Calculated properties

According to DFT (r2SCAN), Al2PSb (Pmc21) has an E_form of -0.44 eV per atom.
At the DFT (PBEsol) level, Ir₄PdTa₅ (P4/mmm) shows an E_form of -0.55 eV per atom.
According to hybrid DFT (HSE06), CoNiRh₆ (I4/mmm) (remark: doubtful: it includes the strain energy of another functional's geometry) has an E_form of -0.04 eV per atom.
At the optB88-vdW level, CuBi2S4 (C2/m) (remark: doubtful: it includes the strain energy of another functional's geometry) shows an E_form of -0.43 eV per atom.